La2PbSe (space group #141) by r2SCAN+rVV10 → unscreened Drude plasma energy 1.56 eV, ħω of the lowest plasmon 10.85 eV, αs (opaque sample) 60 %, visible light transmittance of a 10 nm film 42 %, spectral width of the indefinite-permittivity range 0.00 eV, interband ε2 averaged over 800–2500 nm 18
YZn2Sn (space group #123) by r2SCAN → unscreened Drude plasma energy 5.68 eV, ħω of the lowest plasmon 13.79 eV, plasmonic figure of merit −ε′/ε″ at 633 nm 0.24, αs (opaque sample) 34 %, visible light transmittance of a 10 nm film 14 %, spectral width of the indefinite-permittivity range 0.00 eV